| crystal | space group | method | m_e* [m₀] |
|---|---|---|---|
| hafnium tin sulfide (HfSnS4) | I-4 | r2SCAN | 0.61 |